Computed values

Within DFT (r2SCAN), Nb substituting for Hf in NaBiHf2O6 (space group C2/m) (1 in 6) is found to have a total spin moment per cell of 1 Bohr magnetons.
Within SCAN+rVV10, Hg substituting for In in LiInPb2O6 (space group R3) (1 in 4) is found to have a total spin moment per cell of 1.003 Bohr magnetons and a largest single-site spin moment (m_max) of 0.150 Bohr magnetons.